{"formula": "ordered Ba0.8Sr0.2", "case": "(100) slab, about 11 Å thick ({210} on the underlying cubic axes), with Ca for the outermost Ba", "xc": "DFT (PBEsol)", "work function [eV]": 2.60}
{"formula": "Hf2Mo2CN", "sg": "Cmmm, orthorhombic", "case": "(100) slab, 13.9 Å film", "xc": "DFT (PBEsol)", "work function [eV]": 3.74}